Computed values

Ca1 Co4 Y1 [F-43m] by r2SCAN -> number of 4d electrons per yttrium atom in filled states 2.5, centre of gravity of the occupied Y 4d states with respect to the Fermi energy -2.32 eV, number of 3d electrons per cobalt atom in filled states 7.8, centre of gravity of the occupied Co 3d states with respect to the Fermi energy -2.39 eV
BaCuGaF6 [C2] by r2SCAN -> number of 5p electrons per barium atom in filled states 5.9, mean energy of the filled barium 5p states measured from the valence band edge -13.04 eV, number of 3d electrons per copper atom in filled states 9.8, mean energy of the filled copper 3d states measured from the valence band edge -0.58 eV, number of 4s electrons per gallium atom in filled states 0.4, mean energy of the filled gallium 4s states measured from the valence band edge -9.18 eV
F3 Li1 Rb1 [P2_1/c] by r2SCAN -> number of 4p electrons per rubidium atom in filled states 6.0, mean energy of the filled rubidium 4p states measured from the valence band edge -6.97 eV, number of 2p electrons per fluorine atom in filled states 5.6, mean energy of the filled fluorine 2p states measured from the valence band edge -1.35 eV
Ba6 Sb1 Se4 [Cmcm] by r2SCAN+rVV10 -> number of 5p electrons per barium atom in filled states 6.0, centre of gravity of the occupied Ba 5p states with respect to the Fermi energy -14.37 eV, number of 5s electrons per antimony atom in filled states 1.8, centre of gravity of the occupied Sb 5s states with respect to the Fermi energy -8.54 eV, number of 5p electrons per antimony atom in filled states 4.9, centre of gravity of the occupied Sb 5p states with respect to the Fermi energy -1.74 eV
CaCu2Si [P63/mmc] by r2SCAN -> number of 3d electrons per copper atom in filled states 9.8, centre of gravity of the occupied Cu 3d states with respect to the Fermi energy -3.69 eV, number of 3p electrons per silicon atom in filled states 3.9, centre of gravity of the occupied Si 3p states with respect to the Fermi energy -3.32 eV
Eu2 Fe2 Li1 N3 [C2/c] by r2SCAN -> number of 5d electrons per europium atom in filled states 1.3, centre of gravity of the occupied Eu 5d states with respect to the Fermi energy -3.44 eV, number of 4f electrons per europium atom in filled states 6.8, centre of gravity of the occupied Eu 4f states with respect to the Fermi energy -0.39 eV, number of 3d electrons per iron atom in filled states 6.4, centre of gravity of the occupied Fe 3d states with respect to the Fermi energy -3.56 eV
Ag2 Ga2 La1 [P4/nmm] by r2SCAN -> number of 4s electrons per gallium atom in filled states 1.3, centre of gravity of the occupied Ga 4s states with respect to the Fermi energy -6.29 eV, number of 4p electrons per gallium atom in filled states 2.4, centre of gravity of the occupied Ga 4p states with respect to the Fermi energy -2.37 eV
As2 Ga1 S3 Sc6 [C2/m] by r2SCAN -> number of 3d electrons per scandium atom in filled states 1.9, centre of gravity of the occupied Sc 3d states with respect to the Fermi energy -3.01 eV, number of 4s electrons per gallium atom in filled states 1.3, centre of gravity of the occupied Ga 4s states with respect to the Fermi energy -6.27 eV, number of 4p electrons per gallium atom in filled states 2.6, centre of gravity of the occupied Ga 4p states with respect to the Fermi energy -1.50 eV
K2UO2Br4 [C2/m] by r2SCAN+rVV10 -> number of 2p electrons per oxygen atom in filled states 4.3, mean energy of the filled oxygen 2p states measured from the valence band edge -2.93 eV, number of 4p electrons per bromine atom in filled states 5.4, mean energy of the filled bromine 4p states measured from the valence band edge -1.07 eV
B2 La1 Li1 O6 Rb2 [P2_1/c] by r2SCAN -> number of 2p electrons per boron atom in filled states 1.1, mean energy of the filled boron 2p states measured from the valence band edge -3.75 eV, number of 2p electrons per oxygen atom in filled states 5.0, mean energy of the filled oxygen 2p states measured from the valence band edge -2.15 eV
Cs2C3HO3N3·2H2O [Imm2] by r2SCAN -> number of 5p electrons per cesium atom in filled states 6.0, mean energy of the filled cesium 5p states measured from the valence band edge -6.09 eV, number of 2p electrons per carbon atom in filled states 1.8, mean energy of the filled carbon 2p states measured from the valence band edge -5.97 eV, number of 2p electrons per oxygen atom in filled states 4.9, mean energy of the filled oxygen 2p states measured from the valence band edge -2.79 eV
Cu2 Ir1 Na3 O6 [C2/m] by r2SCAN+U -> number of 3d electrons per copper atom in filled states 9.2, mean energy of the filled copper 3d states measured from the valence band edge -4.00 eV, number of 5d electrons per iridium atom in filled states 6.4, mean energy of the filled iridium 5d states measured from the valence band edge -4.30 eV, number of 2p electrons per oxygen atom in filled states 5.1, mean energy of the filled oxygen 2p states measured from the valence band edge -3.64 eV
PdAuGa [P-62m] by r2SCAN -> number of 4p electrons per gallium atom in filled states 2.3, centre of gravity of the occupied Ga 4p states with respect to the Fermi energy -4.10 eV
HfIrPt [Cmcm] by r2SCAN -> number of 5d electrons per hafnium atom in filled states 2.9, centre of gravity of the occupied Hf 5d states with respect to the Fermi energy -3.38 eV, number of 5d electrons per iridium atom in filled states 8.0, centre of gravity of the occupied Ir 5d states with respect to the Fermi energy -2.79 eV, number of 5d electrons per platinum atom in filled states 8.8, centre of gravity of the occupied Pt 5d states with respect to the Fermi energy -4.13 eV
Ba3 La1 O12 Ti4 [P4/mmm] by r2SCAN+U -> number of 3d electrons per titanium atom in filled states 2.0, centre of gravity of the occupied Ti 3d states with respect to the Fermi energy -5.52 eV, number of 2p electrons per oxygen atom in filled states 5.0, centre of gravity of the occupied O 2p states with respect to the Fermi energy -4.93 eV
Ge1 Pd2 Sb1 [Pmc2_1] by r2SCAN -> number of 5s electrons per antimony atom in filled states 1.6, centre of gravity of the occupied Sb 5s states with respect to the Fermi energy -9.94 eV, number of 5p electrons per antimony atom in filled states 3.2, centre of gravity of the occupied Sb 5p states with respect to the Fermi energy -4.08 eV